Au3In [#59], -1% uniaxial deformation along [001] by PET-MAD-S 1.6 (machine-learned potential) -> min. optical phonon freq. at Γ (imag. as negative) 39.76 cm-1
antiperovskite La3InO [#221], +0.75% uniaxial deformation along [110] by DFT-r2SCAN -> min. optical phonon freq. at Γ (imag. as negative) 83.93 cm-1
LiAgIn2S4 [#82], lattice parameters set to LiAgGa2S4 values by DFT-PBEsol -> min. optical phonon freq. at Γ (imag. as negative) 11.62 cm-1, ⟨ε∞⟩ 6.486, long-wavelength refractive index n∞ averaged over polarisation directions 2.547, signed birefringence (nε − nω) -0.042
Sc2Fe3Ir [#166] by DFT-HSE06 (remark: doubtful) -> min. optical phonon freq. at Γ (imag. as negative) 145.9 cm-1
Zn2PN3 [Cmc21], -2% biaxial strain in the (010) plane by DFT-r2SCAN -> min. optical phonon freq. at Γ (imag. as negative) 130.5 cm-1, ⟨ε∞⟩ 4.991, long-wavelength refractive index n∞ averaged over polarisation directions 2.234
Rb2AsCl5 [#107] by DFT-PBEsol -> min. optical phonon freq. at Γ (imag. as negative) 35.71 cm-1, ⟨ε∞⟩ 3.032, long-wavelength refractive index n∞ averaged over polarisation directions 1.741, signed birefringence (nε − nω) -0.163
BaNiCuSi [P-6m2] by PET-OMat-S (machine-learned potential) -> min. optical phonon freq. at Γ (imag. as negative) 29.00 cm-1
LaAlF6 [#225] by DFT-r2SCAN -> min. optical phonon freq. at Γ (imag. as negative) -27.35 cm-1
Pb3SnS2Se2 [#65], under 4 GPa pressure by optPBE-vdW -> min. optical phonon freq. at Γ (imag. as negative) -31.70 cm-1
Os2O5 [#12] by MACE-MPA-0 (machine-learned potential) -> min. optical phonon freq. at Γ (imag. as negative) 113.1 cm-1
MgCd2BeTe4 [#6] by DFT-r2SCAN -> min. optical phonon freq. at Γ (imag. as negative) 27.45 cm-1, ⟨ε∞⟩ 6.574, long-wavelength refractive index n∞ averaged over polarisation directions 2.564
PtSi4C4Sn [#156], +0.5% biaxial strain parallel to (11-20) by PET-OMat-S (machine-learned potential) -> min. optical phonon freq. at Γ (imag. as negative) 51.53 cm-1
Cd4ZnSTe4 [#160], -1% biaxial strain parallel to (11-20) by PET-MAD-S 1.6 (machine-learned potential) -> min. optical phonon freq. at Γ (imag. as negative) 19.08 cm-1
phosphorus pentafluoride [#194], under 1 GPa pressure by vdW-DF2 (remark: doubtful: the differences between the cells may be largely numerical noise or rounding) -> min. optical phonon freq. at Γ (imag. as negative) 87.40 cm-1
Mg3Pt2Cu [#65] by DFT-PBEsol -> min. optical phonon freq. at Γ (imag. as negative) 83.13 cm-1
LaRhAs [#109], -2.25% (001) biaxial strain, out-of-plane dimension fixed by DFT-HSE06 -> min. optical phonon freq. at Γ (imag. as negative) 74.06 cm-1
AuCd-type NbPt by PET-OMat-S (machine-learned potential) -> min. optical phonon freq. at Γ (imag. as negative) 93.10 cm-1
MgHg3SeTe3 [R3m], +1.6% biaxial strain in the (0001) plane, other dimensions held by PET-OMat-S (machine-learned potential) -> min. optical phonon freq. at Γ (imag. as negative) 18.82 cm-1
NbMo2Cu [Ama2] by PET-OMAD-S (machine-learned potential) -> min. optical phonon freq. at Γ (imag. as negative) 75.65 cm-1
delta-Pd2Al3 [P-3m1] by PET-OMat-S (machine-learned potential) -> min. optical phonon freq. at Γ (imag. as negative) 136.9 cm-1
MgSe2 [#166], +3.6% biaxial strain parallel to (0001) by DFT-PBEsol -> min. optical phonon freq. at Γ (imag. as negative) 74.78 cm-1
YPdSn [#189] by SevenNet-l3i5 (machine-learned potential) -> min. optical phonon freq. at Γ (imag. as negative) 64.64 cm-1
CsRb2Au3Sb2 [#166] by DFT-PBEsol -> min. optical phonon freq. at Γ (imag. as negative) 23.96 cm-1
BaPd [#194] by MACE-MPA-0 (machine-learned potential) -> min. optical phonon freq. at Γ (imag. as negative) 49.60 cm-1
Al4PAs3 [#115] by PET-MAD-S 1.6+D3(BJ) (machine-learned potential) -> min. optical phonon freq. at Γ (imag. as negative) 86.59 cm-1, orientation-averaged phonon thermal conductivity at 300 K 58.10 W/m-K, κph(300 K) perpendicular to the c axis 63.70 W/m-K, phonon thermal conductivity along the c-axis at 300 K 46.91 W/m-K, Tr(κL)/3 at 300 K with zero isotopic mass variance 58.10 W/m-K
B20 RuGe [#198], +2% [111] uniaxial strain, lateral dimensions fixed by DFT-PBEsol -> min. optical phonon freq. at Γ (imag. as negative) 115.5 cm-1
KInO2 [#194], -1% biaxial strain parallel to (11-20) by DFT-PBEsol -> min. optical phonon freq. at Γ (imag. as negative) 55.13 cm-1, ⟨ε∞⟩ 3.963, long-wavelength refractive index n∞ averaged over polarisation directions 1.991
cubic boron nitride, [110], [001] shear strain component = +2.25% by DFT (LDA) -> min. optical phonon freq. at Γ (imag. as negative) 1047 cm-1
Zr6AlSn [#123] by DFT-PBEsol -> min. optical phonon freq. at Γ (imag. as negative) 108.1 cm-1, ab-plane electron-phonon resistivity at 300 K 60.61 micro-ohm cm, c-axis ρe-ph at 300 K 61.83 micro-ohm cm, electron-phonon mass enhancement parameter λ 0.755, electronic mean free path at T = 300 K 2.973 nm
MgHgSn2P4 [#82], +1.6% uniaxial deformation along [001] by DFT-HSE06 -> min. optical phonon freq. at Γ (imag. as negative) 55.79 cm-1
Nb2Ni [#140], +1.6% biaxial strain parallel to (100) by MACE-MPA-0 (machine-learned potential) -> min. optical phonon freq. at Γ (imag. as negative) 101.6 cm-1
monoclinic Cu2SiS3 by DFT-r2SCAN -> min. optical phonon freq. at Γ (imag. as negative) 70.13 cm-1